Computed values

| Crystal | Symmetry | Functional | Calculated band gap [eV] |
|---|---|---|---|
| AlBAs₂ | R3m | PBE0 | 2.04 |